Relaxed structures from a DFT study of a free-standing (110) film of 6 cation layers cut from rutile (P42/mnm) TiO2; 2×1 cell, bare, doped with 2 Sc for Ti and 1 O vacancy per 38 Å² cell

They can include metastable forms, forms that only their symmetry keeps from distorting, and reference structures, such as a clean host or a free molecule. Many lattices were held, and may come from another functional. Learned potentials proposed many of the starting structures, and made any amorphous part.

A film (47 O, 2 Sc and 22 Ti atoms), relaxed in r2SCAN+rVV10:
71
Lattice="5.9013 0 0 0 6.4826 0 0 0 32.9" pbc="T T F"
O 0 3.27 6.976
O 2.95 3.27 6.976
Ti 1.475 3.273 8.035
Ti 4.426 3.273 8.035
O 1.475 1.251 8.149
O 4.426 1.251 8.149
O 1.475 5.291 8.147
O 4.426 5.291 8.147
Ti 0 0.03 8.488
Ti 2.95 0.03 8.489
O 0 3.269 9.523
O 2.95 3.269 9.524
O 0 0.025 10.278
O 2.95 0.025 10.278
Ti -0.001 3.259 11.342
Ti 2.95 3.259 11.345
O 1.475 1.981 11.523
O 4.426 1.981 11.522
O 1.475 4.551 11.522
O 4.425 4.551 11.522
Ti 1.473 0.014 11.681
Ti 4.427 0.014 11.681
O 0 0.022 12.831
O 2.95 0.023 12.832
O 0 3.275 13.519
O 2.951 3.273 13.522
Ti 1.473 3.271 14.702
Ti 4.43 3.271 14.703
O 1.475 1.291 14.805
O 4.425 1.292 14.806
O 1.477 5.253 14.819
O 4.425 5.253 14.82
Ti 2.95 0.036 14.94
Ti 0 0.028 14.963
O 0.001 3.265 16.066
O 2.95 3.27 16.069
O 0 0.046 16.824
O 2.95 0.055 16.819
Ti 2.953 3.292 17.938
Ti 5.897 3.287 17.957
O 1.472 4.558 18.047
O 4.429 4.559 18.042
O 1.483 2.014 18.08
O 4.419 2.014 18.076
Ti 1.488 0.049 18.164
Ti 4.409 0.048 18.171
O 5.9 0.062 19.383
O 2.949 6.479 19.351
O 2.957 3.339 20.045
O 5.894 3.326 20.009
Ti 1.418 3.344 21.135
O 1.504 1.336 21.306
O 4.387 1.324 21.312
Ti 4.333 3.335 21.342
Ti 5.894 0.143 21.389
O 1.398 5.274 21.404
O 4.499 5.281 21.413
Ti 2.943 0.045 21.527
O 0.004 3.126 22.505
O 3.009 3.353 22.654
O 2.919 6.465 23.301
O 0.005 0.463 23.468
Ti 0.349 2.471 24.186
O 1.011 4.2 24.538
Sc 2.972 3.554 24.689
Ti 1.287 6.082 24.811
Sc 4.235 0.365 24.861
O 1.894 1.75 24.961
O 4.651 2.396 25.054
O 2.976 5.429 25.569
O 5.88 6.306 25.924

A film (47 O, 2 Sc and 22 Ti atoms), relaxed in r2SCAN+rVV10:
71
Lattice="5.9013 0 0 0 6.4826 0 0 0 32.9" pbc="T T F"
O 2.934 3.253 6.992
O 5.885 3.253 6.992
Ti 1.459 3.257 8.051
Ti 4.409 3.257 8.051
O 1.46 1.234 8.157
O 4.41 1.234 8.157
O 1.46 5.276 8.151
O 4.41 5.276 8.151
Ti 2.936 0.014 8.492
Ti 5.886 0.014 8.494
O 2.935 3.254 9.541
O 5.886 3.254 9.539
O 2.936 0.005 10.284
O 5.887 0.005 10.284
Ti 2.936 3.244 11.365
Ti 5.886 3.244 11.361
O 1.46 1.961 11.532
O 4.412 1.961 11.532
O 1.46 4.533 11.539
O 4.412 4.533 11.539
Ti 1.465 0.001 11.686
Ti 4.409 0.001 11.686
O 2.936 0.006 12.836
O 5.887 0.006 12.839
O 2.937 3.241 13.537
O 5.888 3.241 13.535
Ti 1.466 3.241 14.72
Ti 4.425 3.241 14.727
O 1.458 1.261 14.82
O 4.412 1.261 14.82
O 1.459 5.223 14.817
O 4.413 5.223 14.817
Ti 5.885 0 14.928
Ti 2.934 0 14.965
O 2.933 3.242 16.083
O 5.883 3.242 16.09
O 2.932 6.481 16.82
O 5.883 6.481 16.821
Ti 2.929 3.243 17.961
Ti 5.879 3.244 17.998
O 1.458 1.967 18.075
O 4.404 1.967 18.073
O 1.458 4.513 18.077
O 4.404 4.513 18.075
Ti 1.427 0.003 18.156
Ti 4.428 0.003 18.154
O 2.93 6.481 19.364
O 5.879 6.481 19.35
O 2.934 3.237 20.047
O 5.878 3.237 20.06
O 1.454 1.261 21.346
O 4.396 1.263 21.348
Ti 1.47 3.238 21.261
Ti 4.373 3.239 21.281
O 1.454 5.213 21.344
O 4.396 5.211 21.346
Ti 2.924 6.48 21.314
Ti 5.877 6.478 21.546
O 2.927 3.237 22.586
O 5.897 3.237 22.614
O 2.899 6.476 23.329
O 5.842 6.476 23.359
Ti 5.9 3.234 24.452
Sc 2.937 3.234 24.609
Ti 4.209 6.475 24.581
O 4.542 1.925 24.834
O 4.542 4.543 24.834
Sc 1.469 6.474 24.756
O 1.337 1.998 24.947
O 1.337 4.469 24.948
O 3.087 6.475 25.908

A film (47 O, 2 Sc and 22 Ti atoms), relaxed in r2SCAN+rVV10:
71
Lattice="5.9013 0 0 0 6.4826 0 0 0 33" pbc="T T F"
O 0.007 3.276 7.008
O 2.957 3.276 7.008
Ti 1.483 3.278 8.067
Ti 4.433 3.278 8.067
O 1.482 1.256 8.181
O 4.432 1.257 8.181
O 1.482 5.297 8.177
O 4.432 5.298 8.176
Ti 0.006 0.035 8.521
Ti 2.957 0.035 8.521
O 0.007 3.276 9.556
O 2.957 3.276 9.557
O 0.006 0.029 10.312
O 2.957 0.029 10.312
Ti 0.007 3.264 11.373
Ti 2.957 3.264 11.377
O 1.482 1.985 11.553
O 4.433 1.985 11.553
O 1.481 4.555 11.558
O 4.433 4.555 11.558
Ti 1.483 0.02 11.718
Ti 4.432 0.02 11.718
O 0.007 0.029 12.869
O 2.958 0.029 12.868
O 0.009 3.268 13.545
O 2.959 3.27 13.548
Ti 1.48 3.269 14.723
Ti 4.439 3.269 14.724
O 1.482 1.29 14.85
O 4.435 1.29 14.849
O 1.484 5.249 14.849
O 4.435 5.249 14.848
Ti 0.008 0.03 14.992
Ti 2.959 0.026 14.998
O 0.009 3.276 16.091
O 2.96 3.262 16.084
O 0.008 0.032 16.865
O 2.961 0.023 16.862
Ti 2.96 3.261 17.941
Ti 0.007 3.268 17.978
O 1.476 1.996 18.086
O 4.447 1.996 18.087
O 1.501 4.54 18.085
O 4.421 4.541 18.087
Ti 1.481 0.02 18.212
Ti 4.442 0.021 18.221
O 2.958 0.086 19.413
O 0.013 6.45 19.418
O 2.963 3.247 20.032
O 0.014 3.296 20.04
Ti 1.49 3.239 21.194
Ti 4.386 3.243 21.271
O 1.387 1.289 21.411
O 4.539 1.297 21.364
O 4.358 5.246 21.384
O 1.552 5.251 21.418
Ti 2.949 0.093 21.497
Ti 5.893 6.414 21.556
O 0.017 3.388 22.539
O 2.968 3.162 22.569
O 3.068 0.432 23.336
O 5.801 6.073 23.479
Ti 0.329 3.801 24.273
Sc 3.048 2.289 24.44
O 1.014 2.147 24.628
O 4.528 3.744 24.937
O 1.817 4.808 24.86
Sc 3.902 5.775 24.862
Ti 1.026 0.165 24.995
O 2.757 0.696 25.748
O 5.548 6.362 25.992

A film (47 O, 2 Sc and 22 Ti atoms), relaxed in r2SCAN+rVV10:
71
Lattice="5.9013 0 0 0 6.4826 0 0 0 33.4" pbc="T T F"
O 0.004 3.244 6.985
O 2.954 3.244 6.985
Ti 1.479 3.245 8.044
Ti 4.429 3.245 8.044
O 1.478 1.223 8.14
O 4.43 1.223 8.14
O 1.479 5.265 8.139
O 4.431 5.266 8.139
Ti 0.004 0.003 8.472
Ti 2.955 0.003 8.477
O 0.004 3.243 9.533
O 2.955 3.243 9.533
O 0.004 0.001 10.266
O 2.956 0.001 10.266
Ti 0.004 3.245 11.359
Ti 2.955 3.245 11.359
O 1.481 1.955 11.521
O 4.431 1.956 11.523
O 1.48 4.529 11.523
O 4.43 4.529 11.525
Ti 1.473 0.005 11.661
Ti 4.438 0.006 11.664
O 0.006 0.001 12.813
O 2.954 0.001 12.818
O 0.008 3.238 13.525
O 2.953 3.238 13.526
Ti 1.477 3.236 14.719
Ti 4.429 3.237 14.72
O 1.486 1.256 14.801
O 4.428 1.256 14.792
O 1.486 5.221 14.8
O 4.428 5.221 14.791
Ti 2.953 6.474 14.867
Ti 0.001 0 14.951
O 0.001 3.238 16.073
O 2.964 3.239 16.08
O 2.969 6.479 16.791
O 5.896 6.479 16.792
O 1.483 1.957 18.027
Ti 0.013 3.243 17.986
Ti 2.956 3.241 17.986
O 1.482 4.519 18.028
Ti 1.536 0.002 18.101
Ti 4.377 0.003 18.118
O 4.433 1.967 18.086
O 4.432 4.51 18.086
O 0.011 6.479 19.314
O 2.951 6.48 19.328
O 0.105 3.236 20.012
O 2.861 3.236 20.048
Ti 1.465 3.236 21.23
Ti 0.012 6.477 21.152
Sc 4.445 3.235 21.329
O 1.389 1.297 21.538
O 1.389 5.175 21.538
O 4.578 1.231 21.578
O 4.577 5.24 21.575
Sc 2.974 6.477 21.75
O 0.075 3.236 22.825
O 2.901 3.236 22.785
O 2.939 6.477 23.836
Ti 2.955 3.236 24.521
Ti 0.019 3.236 24.553
O 1.485 1.983 24.948
O 4.441 1.979 24.903
O 1.485 4.488 24.949
O 4.441 4.492 24.904
Ti 1.629 6.478 25.232
Ti 4.298 6.477 25.207
O 0.004 6.476 26.005
O 2.975 6.478 26.415

A film (47 O, 2 Sc and 22 Ti atoms), relaxed in r2SCAN+rVV10:
71
Lattice="5.9013 0 0 0 6.4826 0 0 0 33.5" pbc="T T F"
O 0 3.228 7.011
O 2.95 3.228 7.011
Ti 1.475 3.225 8.07
Ti 4.426 3.225 8.07
O 1.475 1.206 8.167
O 4.426 1.206 8.167
O 1.475 5.247 8.173
O 4.426 5.247 8.173
Ti 0 6.467 8.505
Ti 2.95 6.468 8.508
O 0 3.227 9.56
O 2.95 3.227 9.559
O 0.001 6.477 10.296
O 2.95 6.477 10.297
Ti 0 3.243 11.382
Ti 2.951 3.242 11.38
O 4.426 4.52 11.549
O 1.476 1.95 11.558
O 4.426 1.95 11.556
O 1.476 4.52 11.551
Ti 1.471 0.005 11.7
Ti 4.431 0.005 11.697
O 5.9 6.475 12.843
O 2.952 6.476 12.85
O 2.954 3.239 13.561
O 5.9 3.239 13.564
Ti 1.48 3.239 14.745
Ti 4.426 3.239 14.741
O 1.481 1.26 14.823
O 4.421 1.26 14.832
O 1.481 5.218 14.826
O 4.422 5.217 14.836
Ti 2.95 6.479 14.928
Ti 0.001 6.481 14.99
O 0.007 3.239 16.117
O 2.944 3.238 16.12
O 0.012 0.002 16.817
O 2.941 0.001 16.827
Ti 2.954 3.241 18.01
Ti 5.897 3.242 17.991
O 1.474 1.979 18.142
O 4.43 1.969 18.085
O 1.474 4.506 18.139
O 4.429 4.515 18.081
Ti 1.525 0 18.178
Ti 4.382 0 18.164
O 5.899 0 19.321
O 2.959 0.001 19.371
O 3.047 3.246 20.109
O 5.801 3.246 20.132
Sc 5.889 0.005 21.268
Ti 4.409 3.246 21.291
Sc 1.479 3.247 21.391
O 1.544 1.242 21.716
O 4.35 1.308 21.67
O 4.35 5.185 21.671
O 1.544 5.251 21.718
Ti 2.93 0.005 21.951
O 3.003 3.247 22.92
O 5.844 3.246 22.897
O 2.975 0.007 23.888
Ti 2.956 3.248 24.621
Ti 5.894 3.248 24.621
O 1.46 1.979 24.993
O 4.44 1.982 25.029
O 1.46 4.518 24.991
O 4.44 4.514 25.029
Ti 1.604 0.007 25.297
Ti 4.298 0.007 25.318
O 0.007 0.007 26.115
O 2.941 0.007 26.489

A film (47 O, 2 Sc and 22 Ti atoms), relaxed in r2SCAN+rVV10:
71
Lattice="5.9013 0 0 0 6.4826 0 0 0 33.3" pbc="T T F"
O 2.929 3.215 7.016
O 5.88 3.215 7.022
O 1.451 1.189 8.126
O 4.411 1.189 8.126
Ti 1.456 3.211 8.08
Ti 4.4 3.211 8.08
O 1.45 5.236 8.135
O 4.411 5.236 8.134
Ti 5.882 6.454 8.429
Ti 2.931 6.454 8.466
O 2.932 3.215 9.566
O 5.882 3.214 9.565
O 2.932 6.467 10.244
O 5.882 6.467 10.244
Ti 2.933 3.235 11.423
Ti 5.883 3.235 11.397
O 1.456 1.934 11.538
O 4.409 1.934 11.539
O 1.455 4.518 11.529
O 4.409 4.517 11.529
Ti 1.407 6.481 11.617
Ti 4.456 6.48 11.619
O 2.932 6.464 12.766
O 5.883 6.467 12.792
O 2.932 3.232 13.539
O 5.884 3.232 13.547
Ti 2.932 6.471 14.611
Ti 1.455 3.231 14.773
Ti 4.429 3.231 14.792
O 1.573 1.268 14.953
O 4.292 1.268 14.953
O 1.573 5.192 14.958
O 4.293 5.192 14.957
Sc 5.883 6.472 15.221
O 5.882 3.228 16.073
O 2.932 3.229 16.166
O 5.884 6.47 17.256
Ti 2.932 3.228 17.985
Sc 5.883 3.227 18.113
O 1.575 1.872 18.234
O 4.292 1.873 18.234
O 1.573 4.582 18.236
O 4.292 4.584 18.235
Ti 1.367 6.469 18.606
Ti 4.502 6.469 18.605
O 2.934 6.469 19.62
O 5.885 6.47 19.792
O 5.883 3.226 20.346
O 2.933 3.226 20.362
Ti 1.464 3.229 21.488
Ti 4.4 3.229 21.488
O 1.455 1.262 21.703
O 4.411 1.261 21.703
O 1.455 5.19 21.699
O 4.411 5.19 21.699
Ti 2.933 6.468 21.906
Ti 5.884 6.469 21.96
O 2.932 3.226 22.924
O 5.883 3.226 22.927
O 2.933 6.462 23.714
O 5.883 6.462 23.751
Ti 2.932 3.22 24.71
Ti 5.883 3.22 24.708
O 1.458 1.995 25.067
O 4.406 1.995 25.067
O 1.458 4.444 25.07
O 4.406 4.444 25.07
Ti 1.456 6.46 25.227
Ti 4.406 6.46 25.227
O 2.931 6.462 26.281
O 5.882 6.462 26.284

A film (47 O, 2 Sc and 22 Ti atoms), relaxed in r2SCAN+rVV10:
71
Lattice="5.9013 0 0 0 6.4826 0 0 0 33.3" pbc="T T F"
O 0.003 3.218 6.986
O 2.953 3.218 6.99
Ti 1.478 3.216 8.043
Ti 4.429 3.216 8.043
O 1.479 1.202 8.203
O 4.428 1.202 8.203
O 1.479 5.234 8.206
O 4.428 5.234 8.206
Ti 0.003 6.459 8.566
Ti 2.954 6.459 8.564
O 0.003 3.219 9.523
O 2.954 3.218 9.555
O 0.004 6.465 10.345
O 2.955 6.465 10.348
Ti 0.004 3.226 11.314
Ti 2.955 3.225 11.358
O 1.477 1.949 11.576
O 4.433 1.949 11.576
O 1.477 4.499 11.572
O 4.432 4.499 11.572
Ti 1.487 6.468 11.788
Ti 4.424 6.468 11.788
O 0.005 6.465 12.924
O 2.955 6.466 12.909
O 0.006 3.228 13.5
O 2.956 3.228 13.656
Ti 1.4 3.228 14.669
Ti 4.513 3.227 14.668
O 1.6 1.354 15.039
O 4.315 1.354 15.039
O 1.6 5.101 15.04
O 4.315 5.101 15.039
Sc 0.007 6.469 15.183
Ti 2.958 6.469 15.303
O 0.006 3.228 16.077
O 2.96 6.469 17.094
O 0.008 6.47 17.16
Ti 0.009 3.23 17.969
O 1.41 1.951 18.269
O 4.511 1.951 18.271
O 1.409 4.508 18.271
O 4.511 4.507 18.272
Ti 1.446 6.471 18.5
Ti 4.483 6.472 18.5
Sc 2.96 3.23 18.612
O 0.011 6.471 19.727
O 2.96 6.47 19.679
O 0.01 3.223 20.518
O 2.961 3.221 20.57
Ti 1.445 3.229 21.676
Ti 4.478 3.229 21.676
O 1.485 1.264 21.774
O 4.435 1.263 21.774
O 1.486 5.184 21.765
O 4.436 5.184 21.765
Ti 0.01 6.468 21.937
Ti 2.96 6.468 21.928
O 0.01 3.224 23.071
O 2.96 3.224 23.083
O 0.009 6.454 23.762
O 2.96 6.454 23.758
Ti 0.009 3.212 24.876
Ti 2.96 3.212 24.854
O 1.478 1.99 25.185
O 4.441 1.99 25.185
O 1.478 4.433 25.195
O 4.44 4.433 25.194
Ti 1.483 6.451 25.256
Ti 4.434 6.451 25.256
O 0.008 6.455 26.314
O 2.959 6.455 26.313

A film (47 O, 2 Sc and 22 Ti atoms), relaxed in r2SCAN+rVV10:
71
Lattice="5.9013 0 0 0 6.4826 0 0 0 33.3" pbc="T T F"
O 2.948 3.227 7.01
O 5.895 3.227 7.007
Ti 1.471 3.226 8.065
Ti 4.421 3.226 8.067
O 1.47 1.208 8.229
O 4.421 1.209 8.237
O 1.47 5.245 8.232
O 4.421 5.244 8.24
Ti 2.944 6.468 8.596
Ti 5.897 6.468 8.595
O 0.003 3.227 9.541
O 2.94 3.227 9.57
O 0.006 6.473 10.383
O 2.934 6.473 10.383
Ti 5.899 3.23 11.337
Ti 2.954 3.231 11.379
O 4.425 1.942 11.555
O 1.472 1.953 11.61
O 1.472 4.509 11.607
O 4.425 4.52 11.552
Ti 1.47 6.472 11.82
Ti 4.419 6.472 11.806
O 2.949 6.472 12.959
O 5.889 6.472 12.972
O 5.833 3.234 13.457
O 3.046 3.234 13.59
Ti 4.521 3.233 14.614
Sc 1.427 3.234 14.707
O 4.383 1.295 15.026
O 4.383 5.173 15.028
O 1.483 1.232 15.062
O 1.483 5.235 15.064
Ti 0.007 6.475 15.229
Ti 2.946 6.475 15.228
O 5.794 3.235 16.14
O 5.866 6.478 17.035
O 2.947 6.478 17.073
Ti 5.861 3.237 17.946
O 1.382 1.947 18.231
O 1.381 4.528 18.232
O 4.468 1.946 18.283
O 4.469 4.529 18.285
Ti 1.442 6.479 18.465
Ti 4.407 6.479 18.474
Sc 2.92 3.238 18.588
O 2.92 6.479 19.654
O 5.89 6.479 19.661
O 5.891 3.234 20.504
O 2.932 3.233 20.551
Ti 4.452 3.24 21.647
O 4.41 1.272 21.744
Ti 1.42 3.24 21.658
O 1.463 5.197 21.745
O 4.41 5.197 21.738
O 1.462 1.272 21.751
Ti 2.937 6.479 21.922
Ti 5.888 6.479 21.907
O 5.885 3.234 23.05
O 2.94 3.234 23.063
O 2.94 6.468 23.742
O 5.888 6.468 23.734
Ti 2.94 3.225 24.832
Ti 5.889 3.224 24.852
O 1.458 2.002 25.163
O 4.421 2.002 25.165
O 1.458 4.447 25.169
O 4.421 4.447 25.171
Ti 1.466 6.464 25.235
Ti 4.419 6.464 25.235
O 2.941 6.468 26.291
O 5.892 6.468 26.293
